Crystal  Case  Theory  Remark  Core-level Hf 4f binding-energy shift (relative to the mean line inside the monoclinic HfO2 without the defect) [eV]
monoclinic HfO2(001) on amorphous SiO2  Hf atom (bonded to 8 O at 2.05 to 2.60 Å; 3.3 Å from the defect's centre; 1.4 Å into the monoclinic HfO2 from the interface) at an O vacancy with added N (charge +2; spin moment 1 μB; 0.3 Å into the amorphous SiO2 from the interface) in a stack  r²SCAN ΔSCF on HSE06 geometries  atoms' shifts narrowly missed their lab check; one small model of the interface; the mean of any spin-split line; includes a wider rearrangement of the stack; atoms move off their sites; the frozen core made Hf's shifts 21% too large in test molecules  1.04